Computed values

| crystal | functional | remark | result |
|---|---|---|---|
| pyrochlore Bi2Ir2O7(100)/orthorhombic NiSi(001) | r2SCAN+rVV10 | - | ideal work of separation 3.35 J m⁻²; shortest interatomic distance across the interface 1.62 Å; work function of Bi2Ir2O7 minus that of NiSi -0.260 eV |
| cubic OsSi(110)/cubic SrTiO3(110) | r2SCAN+rVV10 | - | ideal work of separation 1.72 J m⁻²; shortest interatomic distance across the interface 1.66 Å; interface dipole barrier 1.46 eV |
| Fm-3m Al(111) on C2/m AlNbO4(20-1), fit 4 | r2SCAN+rVV10 | this method failed a lab check: work of separation | ideal work of separation 0.602 J m⁻² |
| NaCl-type HoAs(100)/rock-salt TbAs(100) | r2SCAN+rVV10 | - | ideal work of separation 1.87 J m⁻²; shortest interatomic distance across the interface 2.88 Å; work function of HoAs minus that of TbAs 0.0650 eV |
| cubic RuS2(100)/monoclinic ZrSe3(001) | r2SCAN+rVV10 | - | ideal work of separation 0.383 J m⁻²; shortest interatomic distance across the interface 3.01 Å; interface dipole barrier 0.290 eV |
| tetragonal Ta2Si(211)/orthorhombic PtSi(011) | r2SCAN+rVV10 | - | ideal work of separation 3.20 J m⁻²; shortest interatomic distance across the interface 2.31 Å; work function of Ta2Si minus that of PtSi -0.601 eV |
| cubic GaN(110)/orthorhombic KNbO3(010) | r2SCAN+rVV10 | - | ideal work of separation 1.10 J m⁻²; shortest interatomic distance across the interface 1.92 Å; interface dipole barrier 1.21 eV |
| orthorhombic LiB3O5(100)/rhombohedral Al2O3(01-12) | r2SCAN+rVV10 | - | ideal work of separation 1.43 J m⁻²; shortest interatomic distance across the interface 1.40 Å; interface dipole barrier -0.0635 eV |
| tetragonal Cr5B3(112)/orthorhombic Sr3As4(010) | r2SCAN+rVV10 | this method failed a lab check: work of separation | ideal work of separation 2.81 J m⁻² |
| hexagonal BaAgSb(10-12)/rhombohedral KDyS2(10-11) | r2SCAN+rVV10 | - | ideal work of separation 0.538 J m⁻²; shortest interatomic distance across the interface 2.51 Å; interface dipole barrier 1.26 eV |
| Cmcm TaB(001) on Pm-3m Ba3SnO(110), fit 2 | r2SCAN+rVV10 | - | ideal work of separation 1.30 J m⁻²; shortest interatomic distance across the interface 2.65 Å; work function of TaB minus that of Ba3SnO 2.03 eV |
| anti-Ruddlesden–Popper Ca4Bi2O(001)/trigonal La2O3(0001) | r2SCAN+rVV10 | - | ideal work of separation 0.923 J m⁻²; shortest interatomic distance across the interface 2.22 Å; interface dipole barrier 0.444 eV |
| P63/mmc Ti3Al(0001) on P63/mmc Li3P(0001) | r2SCAN+rVV10 | this method failed a lab check: work of separation | ideal work of separation 1.27 J m⁻² |
| cubic LaSn3(111)/NaTl-type LiGa(111) | r2SCAN+rVV10 | - | ideal work of separation 0.985 J m⁻²; shortest interatomic distance across the interface 2.73 Å; work function of LaSn3 minus that of LiGa 0.622 eV |
| I41/amd MoB(001) on Pm-3m TmMg(110) | r2SCAN+rVV10 | - | ideal work of separation 3.47 J m⁻²; shortest interatomic distance across the interface 2.27 Å; work function of MoB minus that of TmMg 0.794 eV |
| hexagonal WB2(0001)/α-W(110), coincidence cell 2 | r2SCAN+rVV10 | - | ideal work of separation 6.68 J m⁻²; shortest interatomic distance across the interface 2.70 Å; work function of WB2 minus that of W -0.0938 eV |